[r2SCAN meta-GGA] Al (space group Fm-3m), fluorine at an interstitial site (Fᵢ): defect relaxation volume (216-site supercell) = 13.9 Å³, shortest defect–Al distance = 2.00 Å
[rev-vdW-DF2 on r2SCAN+rVV10 geometries] Mn/h-BN free-standing monolayer with a pentagon-heptagon grain boundary, tilt angle 21.8°, homoelemental N-N bonds (one Mn atom) (remark: not checked against measurements): trans-sheet penetration energy barrier measured from the deepest adsorption or binding site = 1.83 eV
[r2SCAN ΔSCF on r2SCAN+rVV10 geometries] bare TiN (100) substrate, surface Ti atom (bonded to H and 5 N; 0.1 Å below the adsorbate-free surface's top heavy atom; one of 2 alike) beside intact adsorbed trisilylamine, θ = 0.86 nm⁻² (remark: its lab check passed, but had no case like this; at best metastable, as a reacted form is lower): Ti 2p3/2 CLS relative to the substrate component = 0.08 eV, initial-state contribution to the Ti 2p3/2 core-level shift relative to the substrate peak = 0.16 eV, final-state relaxation term in BE(Ti 2p3/2) − BE(substrate Ti 2p3/2) = -0.08 eV
[r2SCAN meta-GGA] AlTi₂C (space group P6₃/mmc), oxygen trapped by the titanium vacancy, O adjacent to 3 Ti, after one lattice Al hops into the Ti vacancy, counting the cost of creating the vacancy, H₂O as O source with H₂ evolved, pure Ti as sink for the removed atom (remark: not checked against measurements): energy of solution ΔE_sol (ZPE not included) = 2.31 eV, E_sol (with ZPE) = 2.08 eV
[ωB97M-V//r2SCAN+rVV10] amorphous Si2N2O with 1.7 NH2, 3.4 OH and 3.4 NH per nm², SiCl4 adsorbed, 1.18 nm² cell (remark: not checked against measurements; one patch of a glass that a learned potential made; the slab has a lower form): E_ads of the molecule (negative = bound) = -0.49 eV
[r2SCAN with semicore states] amorphous InGaZnO₄ quenched at 3 K/ps, O atom (bonded to 2 Ga and 1 Zn at 1.86 to 1.98 Å), quenched, defect-free, sample ID 4 (remark: such values missed their lab check; a learned potential made the glass): nuclear quadrupole coupling constant C_Q of ¹⁷O = 5.09 MHz
[r2SCAN with HSE06 band edges] C (space group Fd-3m), K on C's site, with the pure elements as reservoirs (remark: not converged with the cell's size; not checked against measurements): ΔH_f (E_F = E_VBM + E_g/2) = 19.51 eV, ground-state defect charge for E_F − E_V = E_g/2 = 0.00 e
[HSE06 hybrid DFT] free-standing ML 2H-MoTe₂ containing a same-plane V_TeV_Te divacancy (remark: not checked against measurements): E^f[X^0] with μ_Te fixed at bulk elemental Te = 5.10 eV, formation energy of the neutral defect under Mo-rich conditions = 4.10 eV, formation energy of the neutral defect under Te-rich conditions = 5.10 eV
[r2SCAN meta-GGA] amorphous oxide with a metal composition of In:Ga:Zn = 4:2:3, In atom (bonded to 4 O; to 5 O without the defect; 3.93 Å from the defect) at interstitial H (charge -1; as H on metal; nearest metals Zn at 1.7 Å, In at 2.0 Å, Zn at 2.4 Å, Ga at 3.2 Å and In at 3.2 Å) (remark: not checked against measurements; a learned potential made the glass; usually not the lowest form at this charge; without the cell's charged background, about 0.2 eV higher per unit of positive charge; with the core hole its sign may differ): ΔE_B(In 1s, initial state) with respect to the pristine-film In average = 0.18 eV, ΔE_B(In 1s, initial state) with respect to the same site in the defect-free cell = -0.13 eV
[PBE0-D3(BJ)] gas-phase reaction InF3(OH2) → InF3 + H2O (remark: this method missed its lab check): reaction enthalpy for bond cleavage at 298 K = 91.8 kJ mol⁻¹, reaction entropy change at 298 K, 1 bar = 120 J/(mol K)
[r2SCAN-D4/SMD//B3LYP-D4 with no outer waters and a literature proton hydration energy] reaction [VO₂(H₂O)₄]⁺ ⇌ [VO(OH)₃] + 2 H₂O + H⁺ in aqueous solution (remark: the same calculation in ωB97M-V/SMD missed its lab check; the method's mean absolute error on like measurements is 4.0 log units): −log K_a at 25 °C = -10.1
[HSE06 on r2SCAN geometries] La₂O₃ (space group P-3m1), A-type structure, in shear on (0001) along [-12-10], other stresses relaxed (remark: the same calculation in r2SCAN missed its lab check; another distortion may set in much earlier; the structure may change to another form before the highest stress; the functionals may not fail in the same way; the indices depend on the axes' setting, which may be turned 180° about c from the usual one): ideal shear strength (estimated at the r2SCAN peak strain) = 5.70 GPa
[RPBE//r2SCAN+rVV10] otherwise H-covered 4H-SiC(0001) with bilayer steps, reaction SiHCl(g) → SiHCl* (addition to dangling bonds; the Si atom bridges the two sites) at two neighbouring atoms of a step's edge (bare C and bare C), 2.62 nm² cell (remark: not checked against measurements; one of the step's bonds has already formed): binding energy before reaction (negative if bound) = -2.49 eV
[harmonic transition-state theory on RPBE//rev-vdW-DF2] the reaction CHOH* → CH* + OH* on W(110): log10(k_f/s⁻¹) at 200 °C = 13.0, log10(k_f/s⁻¹) at 300 °C = 13.0, log10(k_f/s⁻¹) at 400 °C = 13.1, log10 of the reverse rate constant in s⁻¹ at 300 °C, per site at unit coverages = -5.7
[ωB97X-D3(BJ)] gaseous GeF(NH2)3, name: triaminofluorogermane: charge on the Ge atom from Hirshfeld population analysis (HPA) = 0.57 e, charge on the F atom from Hirshfeld population analysis (HPA) = -0.28 e, Hirshfeld fragment charge of each amide (NH2) ligand = -0.10 e
[rev-vdW-DF2] substitutional NH at the Se site in a freestanding InSe monolayer: charge state with the lowest formation energy at midgap E_F = 0.00 e
[r2SCAN with HSE06 band edges] hexagonal MoSi₂, oxygen at an interstitial site (Oᵢ) (remark: an unsure finite-size correction; a lower state may be missing; a charge may not be stable; this method missed its lab check): (2-/0) thermodynamic transition level above the valence band edge = 0.46 eV, (2-/0) thermodynamic transition level below the conduction band edge = 0.08 eV
[PBE0-D3(BJ)//ωB97X-D3(BJ)] an intermediate of the gas-phase oxidative addition Ru(dmbd)(CO)2 + HCl → RuH(dmbd)Cl(CO)2, singlet, with both the old and the new bonds; dmbd: 2,3-dimethylbutadiene (remark: not checked against measurements): 298 K enthalpy referenced to the isolated reactants = -35.8 kJ mol⁻¹
[transition-state theory on RPBE//r2SCAN+rVV10] AlN(0001) with 0.75 ML NH₂ and 0.25 ML NH₃ on the top-layer Al sites, etch step *Al + *NH2 + HI(g) → *Al-I + NH3(g) (HI turning NH2 into NH3), periodic slab with a lateral area of 1.00 nm² (remark: not checked against measurements; a higher saddle may lie on the way; the polar slab has an unscreened field; the products lie above the transition state; the saddle covers only a later part of the step; the saddle may be that of another motion): log10 reaction rate (s⁻¹ per free site, from gas, 1 Torr, 25 °C) = -1.2, log10 reaction rate (s⁻¹ per free site, from gas, 1 Torr, 250 °C) = 0.2, log10 reaction rate (s⁻¹ per free site, from gas, 1 Torr, 600 °C) = 0.9, log10 rate constant for passage from the start of the path through the transition state (s⁻¹, T = 25 °C) = 7.9
[rev-vdW-DF2//r2SCAN+rVV10] amorphous MoO₃ with 4.1 OH/nm² (model of the native oxide on Mo), reaction MoO2Cl2 → MoO2Cl* + Cl*, lateral cell area: 1.46 nm² (remark: r2SCAN+rVV10 missed its lab check on barriers; a lower path may exist; from a constrained structure, not a true saddle; one patch of a glass that a learned potential made): activation barrier from the adsorbed state = 0.36 eV, apparent barrier (transition state vs. separated reactants) = -0.39 eV
[ωB97M-V//ωB97X-D3(BJ)] gaseous BBr3(NCMe), name: (acetonitrile)tribromoboron (remark: not checked against measurements): first vertical ionization energy = 9.23 eV, adiabatic ionisation potential (AIP) = 8.80 eV, E(neutral) − E(anion) with both at the neutral equilibrium geometry = 0.00 eV, EA_adiab = 1.46 eV, VDE of the anion = 3.22 eV
[B2GP-PLYP-D3(BJ)//ωB97X-D3(BJ)] gas-phase dissociation butyrolactone → C4H5O2 (SMILES O=C1[CH]CCO1) + H, parent molecule: γ-butyrolactone (remark: not checked against measurements): bond dissociation energy at 0 K = 3.95 eV
[transition-state theory with Eckart tunneling on ωB97M-V//ωB97X-D3(BJ) (ωB97X-V for some structures)] gas-phase SiH₂Cl₂ activation by Mo(CO)₅ through oxidative addition to yield MoH(SiHCl₂)(CO)₅ (remark: this method missed its lab check on rates; in ωB97M-V at 300 °C it's limited by collisions, so only an upper bound; overstated, as the saddle lies below the reactants; may be far slower at low pressure; another path may be far faster): log10 of the high-pressure-limit rate constant (cm³ molecule⁻¹ s⁻¹) at 100 °C = -9.6, log10 of the high-pressure-limit rate constant (cm³ molecule⁻¹ s⁻¹) at 200 °C = -9.5, log10 of the high-pressure-limit rate constant (cm³ molecule⁻¹ s⁻¹) at 300 °C = -9.5, log10 of the high-pressure-limit rate constant (cm³ molecule⁻¹ s⁻¹) at 400 °C = -9.7
[r2SCAN-D4//ωB97X-D3(BJ)] reaction Ir(acac) + HI → IrH(acac)I in the gas phase, acac: acetylacetonate (remark: the same calculation in ωB97M-V missed its lab check on transition metals' reaction enthalpies): enthalpy of reaction at 298 K = -293.9 kJ mol⁻¹